First-principles data

[hybrid DFT (HSE06)] gallium aluminum oxide Ga₄Al₂O₉ (space group C2/m, #12), carriers: electrons: HSE06 electron effective mass along the lightest direction = 0.31 m_e, m_e* (HSE06, heaviest direction) = 0.34 m_e, assured electron density-of-states effective mass (HSE06) = 0.32 m_e, HSE06 minimum direct CB1–CB2 splitting near the CBM = 2.69 eV, minimum direct CB1–CB2 splitting near the CBM (HSE06, up to 5 eV) = 2.69 eV
[G0W0 with spin-orbit coupling] Nb₂TeSe₃I₄ (space group Pc, #7): calculated band gap = 1.55 eV
[DFT (r2SCAN)] zirconium tin nitride Zr₃SnN (space group Cmcm, #63): atomic volume = 18.4 A^3/atom
[r²SCAN+rVV10] CsLa7Al4Ge4As2Te2 (space group R-3m): mass per unit volume = 5.68 g/cm^3, E_compound − E_competing phases = 49 meV atom⁻¹, cohesive energy = 4.80 eV per atom, density of states at the Fermi energy = 0.30 per eV per atom